| Compound | Symmetry | System | Theory | Result |
|---|---|---|---|---|
| rhombohedral InCrO2(11-20) surface | R-3m | 7.5 Å thick | PBEsol+DMFT | largest lasting magnetic moment of any d shell in the paramagnetic regime 2.925 μB; maximum instantaneous local moment of a d shell 3.074 μB |
| C11b MoGe2 | - | - | PBEsol+DMFT | largest lasting magnetic moment of any d shell in the paramagnetic regime 0.050 μB; maximum instantaneous local moment of a d shell 1.713 μB |
| VMoSe3Te | Imm2 | - | PBEsol+DMFT | largest lasting magnetic moment of any d shell in the paramagnetic regime 0.648 μB; maximum instantaneous local moment of a d shell 1.900 μB; quasiparticle mass enhancement factor m*/m_b 1.523 |
| hexagonal La3CrAlS7 | P6_3 | neutral La vacancy, 24-atom host supercell | PBEsol+DMFT | largest lasting magnetic moment of any d shell in the paramagnetic regime 3.057 μB; maximum instantaneous local moment of a d shell 3.294 μB |
| trigonal VRe2O8 | P-3m1 | - | PBEsol+DMFT | largest lasting magnetic moment of any d shell in the paramagnetic regime 2.762 μB; maximum instantaneous local moment of a d shell 2.913 μB |
| tetragonal CoPt2(001) surface | I4_1/amd | 5.7 Å thick | PBEsol+DMFT | largest lasting magnetic moment of any d shell in the paramagnetic regime 1.887 μB; maximum instantaneous local moment of a d shell 2.010 μB |
| triclinic CrRh2Se4 | P-1 | - | PBEsol+DMFT | largest lasting magnetic moment of any d shell in the paramagnetic regime 3.721 μB; maximum instantaneous local moment of a d shell 3.892 μB |
| C15 TiCo2 | Fd-3m | Ge at the Co position, 1 of 16 replaced | PBEsol+DMFT | largest lasting magnetic moment of any d shell in the paramagnetic regime 0.264 μB; maximum instantaneous local moment of a d shell 1.636 μB |
| hexagonal BaNiO3 | P6_3mc | Pt at the Ni position, 1 of 6 replaced | PBEsol+DMFT | largest lasting magnetic moment of any d shell in the paramagnetic regime 0.053 μB; maximum instantaneous local moment of a d shell 1.184 μB |
| cubic CsVF3 | - | neutral H interstitial, 30-atom host supercell | PBEsol+DMFT | largest lasting magnetic moment of any d shell in the paramagnetic regime 2.968 μB; maximum instantaneous local moment of a d shell 3.002 μB |
| tetragonal ErTiSi(100) surface | P4/nmm | 4.0 Å thick | PBEsol+DMFT | largest lasting magnetic moment of any d shell in the paramagnetic regime 0.599 μB; maximum instantaneous local moment of a d shell 1.732 μB; quasiparticle mass enhancement factor m*/m_b 1.367 |
| rhombohedral La2Ru3Ni | R-3m | - | PBEsol+DMFT | largest lasting magnetic moment of any d shell in the paramagnetic regime 0.172 μB; maximum instantaneous local moment of a d shell 1.563 μB; quasiparticle mass enhancement factor m*/m_b 1.252 |
| cubic MnNiSn(110) surface | F-43m | 10.2 Å thick | PBEsol+DMFT | largest lasting magnetic moment of any d shell in the paramagnetic regime 3.889 μB; maximum instantaneous local moment of a d shell 3.975 μB |
| tetragonal Ti2VAu | P4_2/mmc | neutral vanadium vacancy, 32-atom host supercell | PBEsol+DMFT | largest lasting magnetic moment of any d shell in the paramagnetic regime 1.634 μB; maximum instantaneous local moment of a d shell 2.507 μB |
| SrNi2As2O8 | R-3 | neutral As-on-Ni antisite, 52-atom cell | PBEsol+DMFT | largest lasting magnetic moment of any d shell in the paramagnetic regime 1.880 μB; maximum instantaneous local moment of a d shell 1.916 μB |
| orthorhombic Fe6PdNi5 | Cmmm | - | PBEsol+DMFT | largest lasting magnetic moment of any d shell in the paramagnetic regime 2.275 μB; maximum instantaneous local moment of a d shell 2.602 μB |
| tetragonal Co2AuSe4 | I4_1/amd | neutral Au vacancy, 28-atom host supercell | PBEsol+DMFT | largest lasting magnetic moment of any d shell in the paramagnetic regime 0.087 μB; maximum instantaneous local moment of a d shell 1.355 μB |
| monoclinic CaLa3Ti4O12 | Pm | - | PBEsol+DMFT | largest lasting magnetic moment of any d shell in the paramagnetic regime 0.321 μB; maximum instantaneous local moment of a d shell 1.307 μB |
| cubic TaCo2 | Fd-3m | - | PBEsol+DMFT | largest lasting magnetic moment of any d shell in the paramagnetic regime 0.230 μB; maximum instantaneous local moment of a d shell 1.477 μB |
| hexagonal MnCoGe | P6_3/mmc | - | PBEsol+DMFT | largest lasting magnetic moment of any d shell in the paramagnetic regime 3.142 μB; maximum instantaneous local moment of a d shell 3.382 μB |
| hexagonal HfPdSi | P-62m | - | PBEsol+DMFT | largest lasting magnetic moment of any d shell in the paramagnetic regime 0.018 μB; maximum instantaneous local moment of a d shell 0.799 μB; quasiparticle mass enhancement factor m*/m_b 1.009 |
| orthorhombic V2Fe3Pt3 | C222 | - | PBEsol+DMFT | largest lasting magnetic moment of any d shell in the paramagnetic regime 1.709 μB; maximum instantaneous local moment of a d shell 2.325 μB; quasiparticle mass enhancement factor m*/m_b 3.112 |
| tetragonal La2MoO5 | I4/m | Sb at the Mo position, 1 of 4 replaced | PBEsol+DMFT | largest lasting magnetic moment of any d shell in the paramagnetic regime 0.483 μB; maximum instantaneous local moment of a d shell 1.656 μB |
| orthorhombic MgVO3 | Cmcm | - | PBEsol+DMFT | largest lasting magnetic moment of any d shell in the paramagnetic regime 1.009 μB; maximum instantaneous local moment of a d shell 1.585 μB |